Computed values

Q: What does EAM (force field) give for PtCu3Ag2 [P-3m1]?
A: The shear modulus (Hill average) is 40.19 GPa, the Young's modulus (Hill average) is 108.7 GPa, the elastic constant C11 is 199.0 GPa, the elastic constant C12 is 100.6 GPa, the elastic constant C13 is 75.42 GPa and the elastic constant C33 is 200.0 GPa.

Q: What does PET-MAD-S 1.6 (machine-learned potential) give for Ba2BeAs2 [Cmc21]?
A: The shear modulus (Hill average) is 20.75 GPa, the Young's modulus (Hill average) is 52.48 GPa, the highest zone-centre vibration of the computed cell is 504.0 cm⁻¹, the Poisson's ratio (Hill average) is 0.265, the longitudinal speed of sound in a polycrystal is 3.723 km/s and the transverse speed of sound in a polycrystal is 2.106 km/s.

Task: estimate the PET-OMAD-S+D3(BJ) (machine-learned potential) result for CsLuTe2 [R-3m].
Answer: shear modulus (Hill average) 16.52 GPa, Young's modulus (Hill average) 42.24 GPa, elastic constant C11 48.29 GPa, elastic constant C12 15.33 GPa, elastic constant C13 25.50 GPa and elastic constant C33 64.23 GPa

Task: estimate the MACE-MPA-0 (machine-learned potential) result for KRhSe2 [#164].
Answer: shear modulus (Hill average) 21.80 GPa, Young's modulus (Hill average) 56.66 GPa, elastic constant C11 92.38 GPa, elastic constant C12 36.42 GPa, elastic constant C13 25.74 GPa and elastic constant C33 69.94 GPa

Task: estimate the PET-OMAD-S (machine-learned potential) result for LiHfRhSn [#216].
Answer: shear modulus (Hill average) 60.75 GPa, Young's modulus (Hill average) 157.8 GPa, elastic constant C11 181.5 GPa, elastic constant C12 105.7 GPa, elastic constant C44 83.34 GPa and Poisson's ratio (Hill average) 0.299

Task: estimate the DFT (PBEsol) result for FrNa2AsO4 [#121].
Answer: shear modulus (Hill average) 18.86 GPa, Young's modulus (Hill average) 49.43 GPa, elastic constant C11 79.30 GPa, elastic constant C12 35.32 GPa and elastic constant C13 27.94 GPa

Task: estimate the SevenNet-l3i5 (machine-learned potential) result for La2Si [#63] (remark: doubtful: it relaxed to a cell whose proportions differ from the given one's by over 8%).
Answer: shear modulus (Hill average) 15.09 GPa, Young's modulus (Hill average) 40.29 GPa, Poisson's ratio (Hill average) 0.335, longitudinal speed of sound in a polycrystal 3.280 km/s, transverse speed of sound in a polycrystal 1.633 km/s and elastic Debye temperature 175.7 K

Task: estimate the PET-OMAD-S (machine-learned potential) result for LuWN3 [#40].
Answer: shear modulus (Hill average) 60.26 GPa, Young's modulus (Hill average) 153.3 GPa, Poisson's ratio (Hill average) 0.272, longitudinal speed of sound in a polycrystal 4.490 km/s, transverse speed of sound in a polycrystal 2.512 km/s and elastic Debye temperature 345.9 K

Q: What does SevenNet-0 (machine-learned potential) give for NbCu3 [#221]?
A: The shear modulus (Hill average) is 46.78 GPa, the Young's modulus (Hill average) is 127.1 GPa, the elastic constant C11 is 208.2 GPa, the elastic constant C12 is 120.1 GPa, the elastic constant C44 is 48.71 GPa and the Poisson's ratio (Hill average) is 0.358.

Task: estimate the MACE-MPA-0 (machine-learned potential) result for Ir2NiCuAl4 [#65].
Answer: shear modulus (Hill average) 79.07 GPa, Young's modulus (Hill average) 208.7 GPa, Poisson's ratio (Hill average) 0.320, longitudinal speed of sound in a polycrystal 5.542 km/s, transverse speed of sound in a polycrystal 2.853 km/s and elastic Debye temperature 403.2 K

Task: estimate the SevenNet-l3i5 (machine-learned potential) result for Au2SbCuIn2 [P-4m2].
Answer: shear modulus (Hill average) 3.16 GPa, Young's modulus (Hill average) 9.34 GPa, elastic constant C11 73.14 GPa, elastic constant C12 71.03 GPa, elastic constant C13 62.99 GPa and elastic constant C33 77.94 GPa

Q: What does EAM (force field) give for Ti4Ag [I4/mmm]?
A: The shear modulus (Hill average) is 31.56 GPa, the Young's modulus (Hill average) is 85.49 GPa, the elastic constant C11 is 158.9 GPa, the elastic constant C12 is 47.91 GPa, the elastic constant C13 is 86.54 GPa and the elastic constant C33 is 120.0 GPa.

Task: estimate the DFT (LDA) result for Ag2CdGeTe4 [#121].
Answer: shear modulus (Hill average) 12.86 GPa, Young's modulus (Hill average) 35.65 GPa, elastic constant C11 62.47 GPa, elastic constant C12 46.56 GPa, elastic constant C13 46.99 GPa and elastic constant C33 61.29 GPa

Task: estimate the PET-OMAD-S (machine-learned potential) result for PdAu2In [P4/mmm].
Answer: shear modulus (Hill average) 30.02 GPa, Young's modulus (Hill average) 84.28 GPa, elastic constant C11 176.5 GPa, elastic constant C12 137.2 GPa, elastic constant C13 128.9 GPa and elastic constant C33 171.2 GPa

Q: What does MACE-MPA-0 (machine-learned potential) give for VGaO2 [#166] (remark: doubtful: it relaxed to a cell whose proportions differ from the given one's by over 8%)?
A: The shear modulus (Hill average) is 54.91 GPa, the Young's modulus (Hill average) is 136.1 GPa, the elastic constant C11 is 157.7 GPa, the elastic constant C12 is 71.02 GPa, the elastic constant C13 is 15.06 GPa and the elastic constant C33 is 270.2 GPa.

Q: What does PET-MAD-S 1.6 (machine-learned potential) give for Y3Sc2InN6 [#12]?
A: The shear modulus (Hill average) is 115.4 GPa, the Young's modulus (Hill average) is 281.5 GPa, the Poisson's ratio (Hill average) is 0.220, the longitudinal speed of sound in a polycrystal is 7.458 km/s, the transverse speed of sound in a polycrystal is 4.470 km/s and the elastic Debye temperature is 621.3 K.